DFT results

Within PBEsol ΔSCF on HSE06 geometries, a Si atom (bonded to 3 Si at 2.35 to 2.41 Å; 3.5 Å from the defect's centre; 8.4 Å into the Si from the interface) at a Si vacancy (charge -2; 6.7 Å into the Si from the interface) in a stack of SiO$_2$ film on the Si(110) substrate (remark: atoms' shifts narrowly missed their lab check; one small model of the interface; the frozen core made Si's shifts 12% too large in test molecules) is found to have a Si 2p core-level shift relative to the same atom in the defect-free structure of -0.83 eV, an initial-state term of ΔE$_B$(Si 2p) relative to the same atom in the defect-free model of -0.66 eV and a ΔE$_B$^final(Si 2p), screening term only, vs. the same atom without the defect of -0.17 eV.

A Si atom (bonded to 4 C at 1.78 to 1.90 Å; bonded to the added C; 5.1 Å into the 4H-SiC from the interface) at interstitial C (charge 0; spin moment 2 μB; 6.4 Å into the 4H-SiC from the interface) in a stack of 4H-SiC(11$\bar{2}$0)/SiO$_2$ interface structure was studied in PBEsol ΔSCF on HSE06 geometries (remark: atoms' shifts narrowly missed their lab check; one small model of the interface; the mean of any spin-split line; the frozen core made Si's shifts 12% too large in test molecules), where its Si 2p core-level shift relative to the same atom in the defect-free structure equals -0.35 eV.